Computed values

Compound  Symmetry  System  Functional  Density of electronic states g(E) within roughly 0.2 eV on either side of the Fermi level [states/eV per atom]
AlIn2N2P  P3m1  +3.38% shear strain between [11-20] and [1-100]  BLYP  0.101